DFT results

formula & space group & system & method & remark & result & experiment \\
\hline
CaZrN2 & R-3m & - & DFT-PBEsol & - & volume 13.0 A^3/atom & - \\
Sr2SSe & R-3m, no. 166 & - & DFT-PBEsol & - & elastic stiffness coefficient c33 80.55 GPa; elastic stiffness coefficient c44 40.45 GPa; Poisson's ratio (Voigt–Reuss–Hill average) 0.234; aggregate compressional wave velocity V_P 4.658 km s⁻¹; transverse acoustic velocity v_T in polycrystalline form 2.745 km s⁻¹; Debye temperature (elastic) 297.3 K & - \\
IrPt2Al2 & P-3m1, no. 164 & pressure: 5 GPa & DFT (r2SCAN) & - & min. optical phonon freq. at Γ (imag. as negative) 128.3 cm-1 & - \\
LaY2F3At6 & Cm, no. 8 & - & rVV10 & doubtful & m_e* 0.82 m_e & - \\
BaSrLa4Zn2O10 & I422, no. 97 & - & r²SCAN+D3(BJ)-ATM & - & total (electronic + ionic) dielectric constant 42.3 & - \\
CuInS2 & R3m, no. 160 & - & DFT-PBEsol & - & unit cell dimension a 3.886 Å; cell parameter along the c axis 19.05 Å; ρ_calc 4.849 g/cc; avg. NN distance r_NN 2.330 Å & CuInS2 (chalcopyrite, I-42d): density 4.75 g/cm³ \\
CaMg2PAs & P3m1, no. 156 & - & DFT-PBEsol & - & total (electronic + ionic) dielectric constant 15.3 & - \\
MnAl2S2Se2 & P1, no. 1 & - & BEEF-vdW & - & volume 24.1 A^3/atom & - \\